aqueous conversion of [Zn(C6H5N3)2(H2O)4]²⁺ (octahedral, singlet, ligand bound by 2 ring N, protonated at ring N ×2) to [Zn(C6H5N3)2(H2O)3]²⁺ (trigonal bipyramidal, singlet, ligand bound by 2 ring N, protonated at ring N ×2), balanced by liquid water; ligand, in any protonation state: benzotriazole by r2SCAN-D4/SMD//B3LYP-D4 with no outer waters (remark: not checked against measurements) -> standard Gibbs energy change (ΔG°, 25 °C) 10.6 kJ mol⁻¹
monoclinic zirconia (space group P2₁/c, monoclinic), Nb–vacancy complex (Nb_Zr–V_O), charge 0, spin 1/2, on the O site with 4 Zr at a mean 2.21 Å, about C1 symmetry, nucleus: Zr with 6 O at 2.04 to 2.25 Å, 3.46 Å from the atom with the most spin by r2SCAN on HSE06 geometries (remark: not checked against measurements) -> C_Q(⁹¹Zr) -42.4 MHz
chlorinated α-Al₂O₃(0001) bearing 5.1 nm⁻² terminal Cl and 5.1 nm⁻² bridging OH, reaction O-H* + SiCl4 → O-SiCl3* + HCl (first ligand exchange), computational cell spanning 1.37 nm^2 by r2SCAN+rVV10 -> equilibrium length of the product's newly created Si-O bond 1.63 Å
clean AlN(10-10), C atom (bonded to 3 H and C; one of 3 alike) of intact adsorbed GaEt3, 1.08 nm⁻² coverage by PBEsol ΔSCF on r2SCAN+rVV10 geometries (remark: not checked against measurements; at best metastable, as a reacted form is lower) -> C 1s CLS (zero at C attached to 3 H and C in gas-phase Et3Ga) -0.24 eV
4H-silicon carbide (space group P6₃mc, hexagonal), vanadium substituting for Si paired with the Si vacancy, 4H polytype, charge -2, spin 1/2, on the hexagonal site of Si and the quasi-cubic site of Si, about C1 symmetry, nucleus: C with 3 Si at 1.79 to 1.81 Å, 3.31 Å from the atom with the most spin by PBEsol on HSE06 geometries (remark: the ground state is unsure) -> ¹³C Fermi contact term a 61.6 MHz, b(¹³C) (where A∥ = a + 2b) 21.9 MHz, ∫(ρ↑ − ρ↓) dV over the atom's Voronoi cell 0.250 electrons
a-In–Ga–Zn–O with cation ratio In:Ga:Zn = 1:4:1, O atom (bonded to 1 In and 2 Ga; 3.76 Å from the defect) at an O vacancy holding one H (charge +1; as H on metal; the missing O was bonded to 1 In and 2 Ga; nearest metals Ga at 2.1 Å, In at 2.5 Å, Ga at 2.6 Å, Ga at 3.2 Å and Ga at 3.4 Å) by HSE06 on r2SCAN geometries (remark: such values missed their lab check; a learned potential made the glass) -> ¹⁷O quadrupole coupling C_Q (eQV_zz/h) 5.55 MHz
aluminum arsenide (space group F-43m, cubic), under [221] uniaxial tensile stress by PBEsol (remark: the same calculation in r2SCAN missed its lab check) -> ideal tensile strength σ_ideal at the first Cauchy stress maximum 14.2 GPa
a-InGaO (In:Ga = 2:1), In atom (bonded to 5 O; 3.74 Å from the defect) (the higher in shift of 2 such) at an O vacancy holding two H (charge 0; as two H on metals; the missing O was bonded to 2 In and 1 Ga; nearest metals Ga at 1.9 Å, In at 2.0 Å, In at 2.1 Å, In at 3.4 Å and In at 3.8 Å) by r2SCAN (remark: not checked against measurements; a learned potential made the glass; the structure isn't a minimum in HSE06; includes a lasting rearrangement of the glass; with the core hole its sign may differ) -> initial-state contribution to the In 1s binding energy shift from the average over In atoms in the defect-free film 0.16 eV, initial-state In 1s core-level binding energy shift relative to the same atom in the defect-free structure -0.11 eV
Ir(111) (clean), gain peak (mostly the antisymmetric deformation of CH3 bonded to N; the higher in wavenumber of 2 such) in the infrared difference spectrum (after less before, reacting groups only, field normal to the surface, 20 cm-1 line width) of the step Ti(NMe2)4 → Ti(NMe2)3* + NMe2*, slab model with a cell area of 1.0 nm² by r2SCAN+rVV10 (remark: not checked against measurements; the product may have lower forms) -> IR intensity gain per cell, expressed as a single line of equal peak height 7.2 km/mol
Hf(NMe2)4 adsorbed on bare tetragonal W2N(001), of the β-Mo2N type, adsorbed as the whole molecule, 0.68 per square nanometre by r2SCAN+rVV10 (remark: the surface is metastable, as it has a lower form) -> shortest adsorbate–surface Hf–W distance 3.61 Å, shortest adsorbate–surface N–W distance 2.20 Å, largest change in Hf–N bond distance upon adsorption 0.197 Å, largest change in C–N bond distance upon adsorption 0.025 Å, largest change in C–H bond distance upon adsorption 0.022 Å
beta-Si3N4 (space group P63/m), Re on Si's site, charge +1, spin 1, about Cs symmetry, nucleus: Si with 4 N at 1.73 to 1.76 Å, 3.25 Å from the atom with the most spin, mean of 2 alike by DD-PBE0 on HSE06 geometries -> ∫(ρ↑ − ρ↓) dV over the atom's Voronoi cell 0.014 electrons
MgZnO₂:Al (Pmc2₁, No. 26) with Al substituting for 3.12% of the Mg (6.6×10²⁰ cm⁻³), ordered alloy phase, periodic dopants in the neutral charge state, undoped r2SCAN lattice vectors, spin-orbit effects omitted by TASK on r2SCAN geometries (remark: not checked against measurements) -> ε_F − ε_c for rigid undoped-host bands at matched electron concentration 0.687 eV, N(E_F) of the undoped host with rigid bands filled to the same electron concentration 1.6e+21 per eV per cm³
IGZO (space group P2/m, monoclinic), Sn–vacancy complex (Sn_Ga–V_In), ordered cation arrangement, at the In site with 6 O nearest neighbours, mean distance 2.19 Å, net magnetization 1 μB in charge state -1 and 0 μB in charge state -2 by DD-r2SCAN + one-dimensional multiphonon theory with HSE06 coupling (remark: the same atoms are lower as another defect; such values missed their lab check badly, and real capture can be far faster) -> electron capture cross section by direct multiphonon emission at 300 K for the defect in charge state -1 4.1e-19 cm²
WOF* → WF* + O* on F-precovered, Si-terminated tetragonal WSi₂(112) (9.6 F/nm²), periodic surface cell of 1.24 square nanometres by harmonic transition-state theory on RPBE//rev-vdW-DF2 (remark: the surface itself rearranges; the barrier may be too high, as the path starts above the reactants' lowest state; may include a further rebuilding of the surface) -> log₁₀(k_−1/s⁻¹), reverse step, per site with θ = 1 for each reacting adsorbate, T = 300 °C 1.2
aqueous acid–base equilibrium [Sn(H₃SiO₄)(OH)₃(H₂O)₂] ⇌ H⁺ + [Sn(H₃SiO₄)(OH)₄(H₂O)]⁻, ligand, in any protonation state: silicate by LC-ωPBE-D3(BJ)/SMD//B3LYP-D4 with no outer waters and a literature proton hydration energy (remark: the same calculation in ωB97M-V/SMD missed its lab check; the method's mean absolute error on like measurements is 4.1 log units) -> acid ionization constant (pK_a) at 25 °C 5.0
amorphous Al₂O₃ film on amorphous InGaZn₄O₇, O atom (bonded to 1 H at 0.97 Å, 2 Al at 1.90 to 1.92 Å and 1 Zn at 2.22 Å; bonded to the added H; 0.4 Å into the amorphous Al2O3 from the interface) at N on O's site with added H (charge +5; spin moment 1 μB; 1.1 Å into the amorphous InGaZn4O7 from the interface) in a stack by PBEsol ΔSCF on HSE06 geometries (remark: atoms' shifts narrowly missed their lab check; one small model of the interface; the mean of any spin-split line; includes a wider rearrangement of the stack; atoms move off their sites) -> oxygen 1s binding energy minus its average over the interior of the amorphous Al₂O₃ lacking the defect 2.39 eV